Calculated properties

When CaCr2GeO6 (Cc) is calculated with PBE+U, the ΔHf is -2.4 eV per atom. We ran PBEsol on Cr3Mn3Zn2C2 (P-4m2) (remark: doubtful) and found that its ΔHf is 0.0 eV per atom. When MoGe2 (Pnma) is calculated with PBEsol, the ΔHf is -0.2 eV per atom. When WN (P6_3mc) (P63mc starting geometry) is calculated with PBEsol+SOC (remark: doubtful: it includes the strain energy of another functional's geometry), the ΔHf is -0.4 eV per atom. In the lab, WN (phase not stated) shows a formation enthalpy of -0.124 eV/atom. When GaGe (P6_3/mmc) is calculated with PBE, the ΔHf is 0.2 eV per atom. We ran PET-OMAD-S (machine-learned potential) on In4SbBi3 (Pmma) (Pmma ordering, 25% unlike pairs) and found that its ΔHf is 0.0 eV per atom. When cubic PbZrO3 (Pm-3m) is calculated with PBE, the ΔHf is -2.5 eV per atom. We ran PET-OMat-S (machine-learned potential) on Mn2Sb (P4/nmm) (remark: not the ground state) and found that its ΔHf is 0.1 eV per atom. Measurements on it find a formation enthalpy of -7.8 kcal/mol (298 K). We ran PBEsol on Zr3GeO8 (Amm2) and found that its ΔHf is -3.0 eV per atom. When In2GaPAs2 (P-4m2) is calculated with PET-MAD-S 1.6+D3(BJ) (machine-learned potential), the ΔHf is -0.4 eV per atom. When Ti2HfMoC4 (P2/m) is calculated with PET-MAD-S 1.6 (machine-learned potential), the ΔHf is -0.8 eV per atom. When ordered Ta0.25Nb0.75C (P-6m2) is calculated with PBEsol, the ΔHf is -0.4 eV per atom. We ran r2SCAN on CuPt (P-6m2) (remark: doubtful: it includes the strain energy of another functional's geometry) and found that its ΔHf is -0.2 eV per atom. When InAl2AsSb2 (Cm) is calculated with r²SCAN+SOC, the ΔHf is -0.3 eV per atom. When stishovite (SiO2) (P42/mnm) is calculated with LDA (remark: doubtful: it includes the strain energy of another functional's geometry), the ΔHf is -3.2 eV per atom. When it is measured, the formation enthalpy is -874.4 kJ/mol (stishovite, 298 K). When BiRuSc2O6 (R3) is calculated with LAK (remark: doubtful: it includes the strain energy of another functional's geometry), the ΔHf is -2.5 eV per atom. When ordered PbTi0.5Zr0.5O3 (P4/mmm) is calculated with PBE, the ΔHf is -2.4 eV per atom. We ran PBEsol on Ti2PdSi3 (C222) (remark: doubtful: it includes the strain energy of another functional's geometry) and found that its ΔHf is -0.5 eV per atom. We ran LDA on a sheet of HfMoSe4 (remark: doubtful: it includes the strain energy of another functional's geometry) and found that its ΔHf is -0.8 eV per atom. We ran PBEsol on ordered Hf0.5Ti0.5Ge (Cmmm) and found that its ΔHf is -0.5 eV per atom. We ran PBE on Cu3Ag3Sn2 (R3m) and found that its ΔHf is 0.1 eV per atom. We ran r²SCAN+D3(BJ)-ATM on HfNbTi2O8 (Cmm2) (remark: doubtful: it includes the strain energy of another functional's geometry) and found that its ΔHf is -3.3 eV per atom. When CoAgSi2 (Pmn2_1) is calculated with PBEsol, the ΔHf is -0.1 eV per atom. We ran PBEsol on InScN2 (P-4m2) and found that its ΔHf is -0.9 eV per atom.